Formula; Space group; Method; Undoped Seebeck coefficient (900 K) [μV/K]
Zn2Si2SbAs3; C2, no. 5; HSE06 + spin-orbit coupling; -202